Q: What does PBEsol + Landauer transport give for Mn at the Σ = 9 (221)[1-10] symmetric tilt grain boundary in fcc Ir (dopant on Ir site, 2.25 dopant atoms/nm²) (remark: the same calculation in r2SCAN missed its lab check on pure metals' clean boundaries; what a magnetic solute adds depends strongly on the functional; may not be converged)?
A: The solute-induced increase in specific grain boundary resistance is 0.086 fΩ m², the specific resistance is 0.696 fΩ m², the mean electron reflectivity is 57.9 % and the Landauer conductance per unit area is 0.8324 ×10¹⁵ S/m².

Q: What does r2SCAN+rVV10//rev-vdW-DF2 give for HCl(ads) → Cl(ads) + H(ads) on Mo(110) with 5.3 Cl atoms per nm² preadsorbed (surface cell area 1.12 nm²) (remark: the same calculation in rev-vdW-DF2 missed its lab check on clean surfaces' barriers; any barrier to entering the layer is left out; the saddle is mainly another motion than the bond's breaking)?
A: The transition-state level on the energy profile, with the gas-phase reactant as zero is -0.16 eV.

Q: What does r2SCAN+rVV10 give for antipolar orthorhombic (Pbca) ZrO2 with La on 6.25% of the cation sites, Ce on 3.12% of the cation sites and compensating vacancies on 1.56% of the O sites (stress-free, one quasi-random Zr29La2CeO63 cell) (remark: not checked against measurements)?
A: The relative energy (polar Pca2_1 phase = 0) is -5.2 meV per formula unit.

Q: What does r2SCAN+rVV10 give for the reaction Ge2H6(g) → GeH3* + GeH3* (dissociative adsorption; the two halves go to facing atoms of two dimer rows) at whichever two nearby dimer atoms give the lowest path (bare Ge and bare Ge) on clean Si(001)-2×1, with its top two layers of Ge (2.36 nm² cell) (remark: this method missed its lab check on barriers)?
A: The forward reaction barrier from the adsorbed state is 0.64 eV, the ΔE‡ measured from the infinitely separated reactants is 0.02 eV, the backward reaction barrier is 1.45 eV and the E$_a$,overall (largest energy increase from any state to a later one) is 0.64 eV.

Q: What does HSE06-D3(BJ)//r2SCAN+rVV10 give for the reaction O-H* + HfCp(NMe2)3 → O-Hf(C5H5)(NMe2)2* + HNMe2 (HfCp(NMe2)3 = (cyclopentadienyl)tris(dimethylamido)hafnium) at a full inhibitor layer of hexafluoroacetylacetone (enol) (bound by Hhfac + OH* → C5HO2F6* + H2O; 2.5 per nm²), less one molecule per cell, on amorphous HfO2 with 6.7 OH per nm² (1.19 nm² cell) (remark: not checked against measurements; from a constrained structure, not a true saddle; one patch of a glass that a learned potential made; the reference layer relaxed to a lower form)?
A: The transition-state level, with the zero of energy at the separated reactants is 0.14 eV, the transition-state energy relative to the adsorbed state is 1.14 eV and the TS energy on the inhibited surface relative to that on the uninhibited surface, each at its best site is 1.89 eV.

Task: estimate the optB88-vdW//r2SCAN+rVV10 result for butylphosphonic acid adsorbed on bare TiN(100) surface (1.16 nm² supercell) (remark: not checked against measurements; the adsorbed molecule has all but reacted).
Answer: molecular ΔE$_{ads}$ (negative for binding) -1.58 eV

Q: What does ωB97X-D3(BJ) give for the encounter complex of TiBr$_4$ and (CH$_3$)$_3$CNH$_2$ in the gas-phase protolysis yielding Ti((CH$_3$)$_3$CNH)Br$_3$ and HBr (spin multiplicity 1)?
A: The distance between the H and Br atoms that become bonded in the reaction is 2.67 Å and the Mayer bond order of the H–Br bond formed in the reaction is 0.02.

Task: estimate the r2SCAN+rVV10//rev-vdW-DF2 result for CO$_2$* on Si-terminated TaSi$_2$(10-12) (remark: the same calculation in rev-vdW-DF2 missed its lab check; the surface itself rearranges; some starts fell apart, so it may be short-lived).
Answer: E$_{ads}$ (negative if bound) -0.78 eV and ΔE$_{form}$ with H$_2$O, CH$_4$ and H$_2$ gases as the energy reference 1.54 eV

Task: estimate the r2SCAN meta-GGA result for monoclinic (P21/c) ZrO2 with Y on 6.25% of the cation sites, Sc on 6.25% of the cation sites and compensating vacancies on 3.12% of the O sites (stress-free, one quasi-random Zr28Y2Sc2O62 cell).
Answer: mean static relative permittivity at constant strain 19.5, smallest principal static relative permittivity, strain-clamped 16.9, middle principal static relative permittivity at fixed strain 20.0 and largest eigenvalue of the static dielectric tensor at fixed strain 21.5

Task: estimate the LAK on r2SCAN geometries result for an O atom (neighbours Zn at 1.95 Å (which has 4 O), Zn at 1.97 Å (4 O), Zn at 1.99 Å (4 O), Ga at 2.10 Å (4 O); 2.45 Å from the defect) at interstitial H (charge -1; as H on metal; nearest metals Ga at 1.6 Å, Ga at 2.4 Å, Zn at 2.4 Å, Zn at 2.9 Å and In at 3.2 Å) in amorphous oxide with a metal composition of In:Ga:Zn = 5:1:6 (remark: such values missed their lab check; a learned potential made the glass; usually not the lowest form at this charge).
Answer: ¹⁷O quadrupole coupling C_Q (eQV_zz/h) 1.14 MHz and quadrupolar asymmetry parameter η$_Q$ 0.68

Q: What does r2SCAN+rVV10 give for single Ga atom on freestanding pristine monolayer 1H-MoTe$_2$ (adsorbed state, 63-atom supercell of the sheet)?
A: The E$_{HOMO}$ − E$_{vac}$ (atom side) is -4.12 eV and the ε$_{LUMO}$ relative to E$_{vac}$ on the atom's side is -3.75 eV.

Q: What does r2SCAN on r2SCAN+rVV10 geometries give for a C atom (in CH3; bonded to 3 H, and to 3 Rh of the surface) of the adsorbed product of the step InMe3 → InMe2* + Me* on bare Rh(111) (coverage 1.01 per nm²) (remark: the product may have lower forms)?
A: The initial-state Bader charge of C (no core hole) is -0.38 e, the Bader charge of C with the core hole (hole charge included) is -1.17 e and the Bader electron gain ΔN of the adsorbate in response to core ionization (overestimates the transferred charge) is 0.75.

Task: estimate the r2SCAN+rVV10 result for the reaction O-H* + O-Ta(NMe2)4* → (O)2Ta(NMe2)3* + HNMe2 (later ligand exchange; following O-H* + Ta(NMe2)5 → O-Ta(NMe2)4* + HNMe2; the grafted Ta is bonded to two O of the surface) on a-InGaZnO$_4$ surface, OH coverage 6.9 nm⁻² (1.16 nm² surface cell) (remark: not checked against measurements; one patch of a glass that a learned potential made).
Answer: reaction energy with products at infinite separation 1.59 eV, ΔE$_r$ to the adsorbed product state, prior to desorption 0.61 eV and desorption energy of the gaseous product 0.98 eV

Task: estimate the r2SCAN + T-matrix and Boltzmann transport result for a tantalum atom occupying a silicon lattice site (Ta$_\text{Si}$) in zinc-blende CSi (q = +1, n$_{def}$ = 1 × 10²⁰ cm⁻³, no scattering by free carriers) (remark: this method missed its lab check on dopants that give free carriers).
Answer: LTC at 300 K with the defect modelled solely by its mass difference ΔM 179 W/(m·K)

Task: estimate the r2SCAN meta-GGA result for Pd$_2$Si (P-62m) (remark: not checked against measurements).
Answer: bulk ballistic conductance per unit area along [0001] at 300 K 0.469 ×10¹⁵ S/m²

Q: What does TASK give for O vacancy with added S near the amorphous Al$_2$O$_3$/amorphous InGa$_3$Zn$_2$O$_8$ interface (0.7 Å into the a-Al$_2$O$_3$ from interface 1) (remark: one site in one model; a metastable level in HSE06; the glass itself may hold the carrier; includes a wider rearrangement of the stack; the same calculation in HSE06 missed its lab check)?
A: The defect level (+1/0) above E$_V$ of a-InGa$_3$Zn$_2$O$_8$ is 0.30 eV.

Q: What does CCSD(T)//ωB97X-D3(BJ) give for the gas-phase DEA reaction CoCl$_2$Br + e⁻ → CoClBr⁻ + Cl (remark: not checked against measurements; some of this molecule's thresholds have a large triples correction)?
A: The thermodynamic threshold (T = 0 K) is -0.69 eV.

Task: estimate the HSE06 ΔSCF on r2SCAN+rVV10 geometries result for an F atom (bonded to C, and to Al of the surface) of intact adsorbed CH2F2 on a-Al$_2$O$_3$ with OH coverage of 7.2 nm⁻² (0.90 nm⁻² coverage) (remark: its lab check passed, but had no case like this; one small patch, and a learned potential made the glass; the surface is metastable, as it has a lower form).
Answer: E$_B$(F 1s) (adsorbate-free surface E$_{vac}$ = 0, calibrated to one experimental line) 693.54 eV

Task: estimate the ωB97X-D3(BJ) result for the metathesis reaction GaF$_3$ + AlH(CH$_3$)$_2$ → GaHF$_2$ + Al(CH$_3$)$_2$F in the gas phase.
Answer: Ga–F interatomic distance for the bond that reacts in the first reactant 1.73 Å, Mayer bond order (MBO) of the reactive Ga–F bond in the first reactant 1.06, Hirshfeld charge q_Ga in reactant 1 0.83 e, separation between the Al and H atoms of the second reactant's reacting bond 1.59 Å, Al-H Mayer BO (reacting bond, reactant 2) 0.94 and Al Hirshfeld charge (reactant 2) 0.55 e

Q: What does ωB97M-V//r2SCAN+rVV10 give for the reaction N-MoF5* + N2H4 → N-MoF4(NHNH2)* + HF (co-reactant's ligand exchange; following N-H* + MoF6 → N-MoF5* + HF; the grafted Mo is bonded to one N of the surface; one surface proton has also moved) on β-Si$_3$N$_4$(0001) with mixed NH$_2$ (6.0 per nm²) and NH (6.0 per nm²) termination (1.50 nm² surface cell) (remark: r2SCAN+rVV10 missed its lab check on barriers; a higher saddle may lie on the way; the saddle covers only a later part of the step)?
A: The forward reaction barrier from the adsorbed state is 0.82 eV and the ΔE‡ measured from the infinitely separated reactants is 0.02 eV.

Q: What does r2SCAN meta-GGA give for substitutional ruthenium on an niobium site in a-NbN (mean of the per-site values) (remark: not checked against measurements; a learned potential made the glass)?
A: The substitutional defect formation energy (bulk Ru and bulk Nb reservoirs) is 2.30 eV.

Q: What does ωB97M-V//ωB97X-D3(BJ) give for the gas-phase dissociation AlHEt⁻ → AlH⁻ + C2H5 (remark: not checked against measurements)?
A: The D(0 K) is 2.57 eV.

Q: What does r2SCAN meta-GGA give for a random wurtzite Ga0.5Al0.5N alloy?
A: The lattice constant a is 3.144 Å, the lattice constant c is 5.090 Å, the mean Al-N bond length is 1.894 Å and the mean Ga-N bond length is 1.946 Å.

Task: estimate the r2SCAN on r2SCAN+rVV10 geometries result for the adsorbed product of the step O-H* + Ru(EtCp)(dmpd) → O-Ru(EtCp)* + Hdmpd (dmpd = 2,4-dimethylpentadienyl) on α-cristobalite SiO2(101) with 4.9 single silanols per nm² (coverage 0.61 per nm²) (remark: the product may have lower forms).
Answer: vacuum-level shift upon adsorption (vs. the adsorbate-free surface) -0.47 eV

Task: estimate the r2SCAN meta-GGA result for an In atom (neighbours O at 2.12, 2.15, 2.15, 2.17 and 2.34 Å; nearest metal In at 3.13 Å; 2.12 Å from the defect) with the most spin in its sphere at an O vacancy (charge +1; the missing O was bonded to 3 In and 1 Zn; nearest metals In at 2.1 Å, In at 2.3 Å, Zn at 2.6 Å, In at 2.7 Å and Zn at 2.9 Å) in amorphous In-Ga-Zn oxide (In:Ga:Zn = 3:1:1) (remark: not checked against measurements; a learned potential made the glass; it may ionize in a larger cell; this method's Ga and In couplings were 30 to 70% too small in two measured radicals; the isotropic part lacks core polarization; this form is never the stable one in HSE06).
Answer: isotropic hyperfine parameter a for In-115 1390 MHz, ¹¹⁵In hyperfine coupling tensor principal component (smallest in magnitude) 1360 MHz, intermediate-magnitude principal value of the ¹¹⁵In hyperfine tensor 1362 MHz and principal hyperfine parameter A$_{ii}$ of ¹¹⁵In (largest in magnitude) 1449 MHz

Task: estimate the DD-PBE0 result for substitutional N at the O site in a-InGaZnO with In:Ga:Zn = 1:4:1 (relative to half a molecule each of N$_2$ and O$_2$, electron chemical potential at the CBM, O site originally bonded to Ga at 1.83, 1.87 and 1.97 Å) (remark: a learned potential made the glass; not checked against measurements, and a related check on crystals missed; one site in one model).
Answer: charged-state formation energy (q = +1) 6.70 eV and charged-state formation energy (q = -1) 3.11 eV

Q: What does r2SCAN meta-GGA give for monoclinic Hf$_{0.5}$Zr$_{0.5}$O$_2$, space group P21/c, doped with calcium (9.38% of cation sites) and containing 4.69% compensating oxygen vacancies (zero external stress, random alloy modelled by one Zr$_{15}$Hf$_{14}$Ca$_3$O$_{61}$ SQS) (remark: not checked against measurements; a more distorted form of the stress-free polar phase is lower)?
A: The relative energy (polar Pca2_1 phase = 0) is -54.3 meV per formula unit.

Task: estimate the r2SCAN meta-GGA result for Cu$_2$LiP$_2$ (I4/mmm) (r2SCAN-optimized geometry).
Answer: Sharvin conductance per unit area through the (001) plane 0.431 ×10¹⁵ S/m², Sharvin conductance per unit area through the (100) plane 0.410 ×10¹⁵ S/m², Sharvin conductance per unit area through the (110) plane 0.447 ×10¹⁵ S/m², Sharvin conductance per unit area through the (101) plane 0.428 ×10¹⁵ S/m² and Sharvin conductance per unit area through the (111) plane 0.441 ×10¹⁵ S/m²

Q: What does GGA-PBEsol give for Ca-doped Al$_{0.75}$Sc$_{0.25}$N in the planar-constrained layered hexagonal phase (12.5% cation substitution, compensating vacancies at 4.17% of N sites) (zero external stress, random alloy modelled by one Al$_{30}$Sc$_{12}$Ca$_6$N$_{46}$ SQS) (remark: not checked against measurements; an electronic state is unsure)?
A: The lattice constant a is 3.490 Å and the c-axis lattice constant is 4.314 Å.

Q: What does B2GP-PLYP-D3(BJ)//ωB97X-D3(BJ) give for the gas-phase dissociation SiMe2(NH2) → SiMe(NH2) + CH3 (remark: not checked against measurements)?
A: The bond dissociation energy at 0 K is 2.07 eV.

Q: What does scalar-relativistic LDA give for the P + Hf system (two neutral atoms in free space) (lowest-energy state found, with respect to the isolated atoms) (remark: not checked against measurements)?
A: The interaction energy at a separation of 0.6 Å is 820.6 eV, the interaction energy at a separation of 0.7 Å is 480.6 eV and the interaction energy at a separation of 0.8 Å is 296.9 eV.

Q: What does CCSD(T)//ωB97X-D3(BJ) give for the gas-phase dissociative electron attachment e⁻ + AlH(iBu) → Al(iBu) + H⁻ (remark: not checked against measurements)?
A: The thermodynamic threshold (T = 0 K) is 1.28 eV.